DFT results

HfZrO4 [P-1], K on Hf's site, an ordered alloy
functional: DFT (r2SCAN)
shortest K–O separation, defect charge +1: 2.33 Å
potassium displacement from the lattice site in the +1 charge state: 0.73 Å
shortest K–O separation, defect charge -1: 2.32 Å
potassium displacement from the lattice site in the -1 charge state: 0.19 Å
shortest K–O separation, defect charge -2: 2.32 Å
potassium displacement from the lattice site in the -2 charge state: 0.19 Å